At the r2SCAN meta-GGA level, amorphous InGeWOx (In:Ge:W = 50:30:20) (remark: a learned potential made the glass) shows a static dielectric constant of 14.9.